Calculated properties

When tetragonal Ta₈Hg in I4/mmm, tetragonal (ε_[110] = +2.4%, uniaxial) is calculated with PBEsol, the V/N is 18.1 Å3/atom.
We ran r2SCAN+D3(BJ) on monoclinic C₃H₆N₈O in P2₁/c, monoclinic (remark: without LO-TO splitting) and found that its maximum zone-center phonon frequency (no LO-TO splitting) is 3419 1/cm.
When trigonal BaMg₂P₂O₈ in P3̄, trigonal (-2% (0001) biaxial strain) is calculated with HSE06+BSE, the electron–hole binding energy of the lowest direct excitonic state is 1.179 eV, the lowest bright exciton energy is 5.606 eV and the real part of the complex refractive index at 589 nm with excitonic effects is 1.631.
We ran PBEsol on tetragonal BaPdRuGe₂ in I4̄m2, tetragonal and found that its V/N is 20.7 Å3/atom.